| Formula | Symmetry | Method | Lesser of the donor's d share of the valence edge and the acceptor's d share of the conduction edge [%] |
|---|---|---|---|
| LiFeNbO4 | Cm | r2SCAN+U | 79 |
| Pb2MnWO6 | R3m | r2SCAN+U | 49 |
| RbCoVO4 | P6_3 | r2SCAN+U | 54 |
| MnNbSbO6 | P312 | r2SCAN+U | 51 |
| MnZrV2O8 | P2 | r2SCAN+U | 44 |